{"compound": "anatase (titanium dioxide)", "system": "nitrogen on the oxygen site (N_O), net magnetization 0 μB (q = +5), 1 μB (q = +4)", "method": "HSE06 hybrid DFT", "remark": "it has rearranged away from the named sites; one charge is never the lowest (negative U); from an extrapolated curve; such barriers missed their lab check, and real ones can be far lower", "classical electron-capture energy barrier from the crossing of the configuration-coordinate curves, initial charge +5 [eV]": 0.00, "Marcus barrier height for electron trapping at the defect with charge +5 [eV]": 0.00}
{"compound": "monoclinic gallium oxide", "system": "native oxygen interstitial (O_i), total magnetic moment 1 μB for q = -1 and 0 μB for q = -2, metastable configuration at q = -2", "method": "HSE06 hybrid DFT", "remark": "one charge is never the lowest (negative U); such barriers missed their lab check, and real ones can be far lower", "classical electron-capture energy barrier from the crossing of the configuration-coordinate curves, initial charge -1 [eV]": 0.15, "Marcus barrier height for electron trapping at the defect with charge -1 [eV]": 0.10}
{"compound": "β-silicon nitride", "system": "vacancy-oxygen pair (V_N–O_N), at N sites with 3 Si neighbors (average 1.73 Å) and 3 Si neighbors (average 1.74 Å), spin moment 0 μB in the -2 charge state and 1 μB in the -3 charge state", "method": "HSE06 hybrid DFT", "remark": "such barriers missed their lab check, and real ones can be far lower", "classical electron-capture energy barrier from the crossing of the configuration-coordinate curves, initial charge -2 [eV]": 0.03, "Marcus barrier height for electron trapping at the defect with charge -2 [eV]": 0.03}
{"compound": "HfO2", "space_group": "Pca21", "system": "N on O's site, on the O site with 4 Hf neighbours at a mean 2.18 Å, net spin 0 μB at charge +7 and 1 μB at charge +6", "method": "r2SCAN meta-GGA", "remark": "it has rearranged away from the named sites; one charge is never the lowest (negative U); an unsure charge correction; one vibration describes it poorly; a lower structure may be missing; from an extrapolated curve; such barriers missed their lab check, and real ones can be far lower", "classical electron-capture energy barrier from the crossing of the configuration-coordinate curves, initial charge +7 [eV]": 0.00}
{"compound": "α-alumina", "system": "cobalt on the aluminum site (Co_Al), net magnetization 3 μB (q = -1), 2 μB (q = -2)", "method": "HISS", "remark": "such barriers missed their lab check, and real ones can be far lower", "classical electron-capture energy barrier from the crossing of the configuration-coordinate curves, initial charge -1 [eV]": 0.19, "Marcus barrier height for electron trapping at the defect with charge -1 [eV]": 0.17}
{"compound": "monoclinic zirconia", "space_group": "P2_1/c, #14", "system": "yttrium on the zirconium site (Y_Zr), net magnetization 1 μB (q = 0), 0 μB (q = -1)", "method": "DD-r²SCAN", "remark": "the same atoms are lower as another defect; the carrier changes its orbital on the way; the host also self-traps holes; from an extrapolated curve; such barriers missed their lab check, and real ones can be far lower", "classical h⁺ capture barrier (CCD curve crossing, q_initial = -1) [eV]": 0.02, "Marcus-theory energy barrier to hole capture, initial charge -1 [eV]": 0.02}
{"compound": "silicon-I", "system": "selenium-aluminum pair (Se_Si–Al_Si), net magnetization 0 μB (q = +1), 1 μB (q = 0)", "method": "HISS", "remark": "from an extrapolated curve; such barriers missed their lab check, and real ones can be far lower", "classical electron-capture energy barrier from the crossing of the configuration-coordinate curves, initial charge +1 [eV]": 0.18}
{"compound": "bixbyite indium oxide", "system": "sodium on the indium site (Na_In), on In bonded to 6 O at 2.18 Å on average, magnetization 1 μB per cell at charge -1 and 0 μB per cell at charge -2", "method": "r2SCAN meta-GGA", "remark": "one charge is never the lowest (negative U); the host also self-traps holes; from an extrapolated curve; such barriers missed their lab check, and real ones can be far lower", "classical h⁺ capture barrier (CCD curve crossing, q_initial = -2) [eV]": 0.07, "Marcus-theory energy barrier to hole capture, initial charge -2 [eV]": 0.05}
{"compound": "zinc-blende gallium arsenide", "space_group": "F-43m, #216", "system": "antisite gallium on the arsenic sublattice (Ga_As), net magnetization 1 μB (q = -1), 0 μB (q = -2)", "method": "HISS", "remark": "from an extrapolated curve; such barriers missed their lab check, and real ones can be far lower", "classical h⁺ capture barrier (CCD curve crossing, q_initial = -2) [eV]": 0.69}
{"compound": "4H-SiC", "space_group": "P63mc", "system": "P on C's site next to a vacancy of C, on the hexagonal site of C and the hexagonal site of C, net spin 1 μB at charge 0 and 0 μB at charge -1", "method": "DD-r²SCAN", "remark": "one charge is never the lowest (negative U); the carrier changes its orbital on the way; from an extrapolated curve; such barriers missed their lab check, and real ones can be far lower", "classical h⁺ capture barrier (CCD curve crossing, q_initial = -1) [eV]": 1.97}
{"compound": "HZO", "space_group": "Pc, #7", "system": "hydrogen-yttrium pair (H_i–Y_Zr), net magnetization 0 μB (q = 0), 1 μB (q = -1)", "method": "HISS", "remark": "one charge is never the lowest (negative U); from an extrapolated curve; such barriers missed their lab check, and real ones can be far lower", "classical electron-capture energy barrier from the crossing of the configuration-coordinate curves, initial charge 0 [eV]": 0.13, "Marcus barrier height for electron trapping at the defect with charge 0 [eV]": 0.14}
{"compound": "hexagonal La2O3", "space_group": "P-3m1", "system": "N on O's site, net spin 2 μB at charge +3 and 1 μB at charge +2", "method": "HSE06 hybrid DFT", "remark": "one charge is never the lowest (negative U); the host also self-traps holes; such barriers missed their lab check, and real ones can be far lower", "classical h⁺ capture barrier (CCD curve crossing, q_initial = +2) [eV]": 0.02, "Marcus-theory energy barrier to hole capture, initial charge +2 [eV]": 0.02}